DFT results

* In2Al2P3As (P-4m2): HSE06 computed min. direct gap 1.966 eV
* BiSeO (I4/mmm), ε_[001] = -1%, uniaxial: SCAN+rVV10 computed min. direct gap 0.782 eV
* PdP<sub>2</sub>O<sub>6</sub> (Pmna), uniaxial ε_[100] = +3%, ε<sub>⊥</sub> = 0: r²SCAN computed min. direct gap 2.068 eV
* Al<sub>2</sub>Se<sub>5</sub> (I4/m), ε_[100] = -1%, uniaxial: r2SCAN+D4 computed min. direct gap 2.111 eV
* AlB<sub>3</sub>N<sub>4</sub> (P-43m), under 8 GPa: TM computed min. direct gap 3.577 eV
* Mg<sub>6</sub>TiO<sub>8</sub> (Fm-3m), ε_[001] = -0.75%, uniaxial: r²SCAN computed min. direct gap 4.180 eV
* Cu2HgZrSe2Te2 (Fmm2), +2% biaxial strain in the (100) plane, other dimensions held: Hartree-Fock computed min. direct gap 7.044 eV
* tetragonal Cs4OBrI (No. 107): DD-r2SCANH computed min. direct gap 3.373 eV
* Ca<sub>3</sub>S<sub>2</sub>Se (P-3m1), (10-10)-plane biaxial strain: -3.6%: LDA computed min. direct gap 2.561 eV
* lanthanum oxyselenide (I4/mmm), (001)-plane biaxial strain: +1%: DD-RSH-CAM computed min. direct gap 3.927 eV
* orthorhombic silicon disulfide: DD-r2SCANH computed min. direct gap 5.243 eV
* HfNb<sub>2</sub>O<sub>7</sub> (Pa-3), under 6 GPa: rSCAN computed min. direct gap 4.682 eV
* rhombohedral potassium niobium oxide, +1% biaxial strain in (10-10), no Poisson relaxation: HSE06 computed min. direct gap 4.774 eV
* Cu<sub>3</sub>TaS<sub>2</sub>Te<sub>2</sub> (Cmm2), under 4 GPa: WC computed min. direct gap 1.475 eV
* Si<sub>4</sub>Ge<sub>3</sub>Sn (Pm): HISS+SOC computed min. direct gap 0.715 eV
* Zn<sub>2</sub>Mg<sub>3</sub>Te<sub>5</sub> (I-4m2): B3PW91 computed min. direct gap 2.888 eV
* In4AlGaP4Sb2 (P1): DD-r2SCANH computed min. direct gap 0.975 eV
* barium monoxide (P6<sub>3</sub>/mmc): r²SCAN computed min. direct gap 2.530 eV [experiment: BaO (NaCl type, Fm-3m): smallest direct gap 3.98 eV (single crystal, 2 K, direct gap at X point)]
* LuMoO<sub>4</sub>I (C2/m): r²SCAN computed min. direct gap 0.913 eV
* beta-digallium triselenide (Cc), (001)-plane biaxial strain: +0.8%: HSE06 computed min. direct gap 2.078 eV, strain energy 0.715 meV atom⁻¹, average in-plane stress (tensile positive) 0.552 GPa [experiment: unstrained Ga2Se3 (β, Cc): band gap 1.98 eV (300 K, electrical)]
* Na<sub>3</sub>RbAg<sub>2</sub>Bi<sub>2</sub> (Pm): LC-ωPBE computed min. direct gap 4.739 eV, arithmetic mean of the Voigt and Reuss shear moduli 10.06 GPa, E<sub>VRH</sub> 26.30 GPa, Poisson's ratio ν<sub>H</sub> in the Hill approximation 0.308, aggregate compressional wave velocity V<sub>P</sub> 2.591 km s⁻¹, transverse acoustic velocity v<sub>T</sub> in polycrystalline form 1.365 km s⁻¹
* SnGe5Se5Te (P3m1): LDA (remark: doubtful: the k-points may have missed a band edge, or a crossing of bands) computed min. direct gap 0.409 eV
* SrTiSi<sub>2</sub>O<sub>7</sub> (Cmcm), uniaxial ε_[001] = +1.5%, ε<sub>⊥</sub> = 0: GW (G0W0 from HSE06) computed min. direct gap 7.371 eV
* Pb<sub>4</sub>MgS<sub>5</sub> (R-3m), under 1 GPa: HSE06 computed min. direct gap 1.009 eV